When rhombohedral K2Pt3PuO12 (R-3m) is calculated with DFT (r2SCAN), the saturation magnetisation μ_0M_s is 0.087 T and the Fermi-level spin polarization is -83 %. When triclinic CuCdCl4·4H2O (P-1) is calculated with r²SCAN+U+rVV10, the saturation magnetisation μ_0M_s is 0.053 T. We ran DFT (r2SCAN) on tetragonal K2BaRuO4 (I-4m2) and found that its saturation magnetisation μ_0M_s is 0.17 T. We ran DFT (r2SCAN) on Ba5Au2Sn (I4/mcm) and found that its saturation magnetisation μ_0M_s is 0.010 T and its Fermi-level spin polarization is -5 %. We ran r²SCAN+rVV10 on triclinic C14H28CuN2O12S2 (P-1) and found that its saturation magnetisation μ_0M_s is 0.022 T. When tetragonal CrFe2Ru (P4/mmm) is calculated with DFT (r2SCAN), the saturation magnetisation μ_0M_s is 0.74 T and the Fermi-level spin polarization is -55 %. When monoclinic Tl2US2F2 (C2/m) is calculated with r²SCAN+rVV10, the saturation magnetisation μ_0M_s is 0.14 T. When cubic TaFe2Ru (F-43m) is calculated with DFT (r2SCAN), the saturation magnetisation μ_0M_s is 1.05 T and the Fermi-level spin polarization is 3 %. We ran r²SCAN+rVV10 on CaRhBi2 (P4/nmm) and found that its saturation magnetisation μ_0M_s is 0.042 T and its Fermi-level spin polarization is 12 %. We ran DFT (r2SCAN) on orthorhombic V12FeAl3 (Pmmm) and found that its saturation magnetisation μ_0M_s is 0.12 T and its Fermi-level spin polarization is -7 %. We ran DFT (r2SCAN) on tetragonal V4Rh5Pt4 (I4/m) and found that its saturation magnetisation μ_0M_s is 0.16 T and its Fermi-level spin polarization is 23 %. When monoclinic V2OF5 (C2) is calculated with r²SCAN+U, the saturation magnetisation μ_0M_s is 0.35 T.